First-principles data

gaseous CoCl2(PMe3) (name: dichloro(trimethylphosphine)cobalt) was studied in binary-encounter-Bethe (BEB) theory on Hartree-Fock orbitals with an ωB97M-V threshold (remark: not checked against measurements; its ionization threshold is unsure; Hartree-Fock's electronic state may differ from DFT's), where its electron-impact TICS at 10 eV equals 0.0978 Å², its electron-impact TICS at 12 eV equals 0.548 Å², its electron-impact TICS at 15 eV equals 2.71 Å², its electron-impact TICS at 20 eV equals 7.13 Å², its electron-impact TICS at 30 eV equals 13.7 Å² and its electron-impact TICS at 50 eV equals 19.2 Å².
Within binary-encounter-Bethe (BEB) theory on Hartree-Fock orbitals with an ωB97M-V threshold, gaseous PS2 (name: phosphorus disulfide) (remark: not checked against measurements; its ionization threshold is unsure) is found to have an electron-impact TICS at 10 eV of 0.0772 Å², an electron-impact TICS at 12 eV of 0.762 Å², an electron-impact TICS at 15 eV of 2.31 Å², an electron-impact TICS at 20 eV of 4.91 Å², an electron-impact TICS at 30 eV of 8.03 Å² and an electron-impact TICS at 50 eV of 10.1 Å².
gaseous WFCl2 (name: dichlorofluorotungsten) was studied in binary-encounter-Bethe (BEB) theory on Hartree-Fock orbitals with an ωB97M-V threshold (remark: not checked against measurements; Hartree-Fock's electronic state may differ from DFT's), where its electron-impact TICS at 10 eV equals 0.105 Å², its electron-impact TICS at 12 eV equals 0.334 Å², its electron-impact TICS at 15 eV equals 1.24 Å², its electron-impact TICS at 20 eV equals 3.80 Å², its electron-impact TICS at 30 eV equals 7.39 Å² and its electron-impact TICS at 50 eV equals 10.4 Å².
Within binary-encounter-Bethe (BEB) theory on Hartree-Fock orbitals with an ωB97M-V threshold, gaseous Ti(GeH3)Cl3 (name: trichloro(germyl)titanium) (remark: not checked against measurements; Hartree-Fock's electronic state may differ from DFT's) is found to have an electron-impact TICS at 10 eV of 0.0410 Å², an electron-impact TICS at 12 eV of 0.290 Å², an electron-impact TICS at 15 eV of 1.77 Å², an electron-impact TICS at 20 eV of 5.99 Å², an electron-impact TICS at 30 eV of 11.4 Å² and an electron-impact TICS at 50 eV of 15.5 Å².